Calculated properties

At the GLLB-SC level, Na3Ba3As2Bi (P-62m, hexagonal) (pressurized to 3 GPa) shows a calculated E_g^dir of 1.854 eV.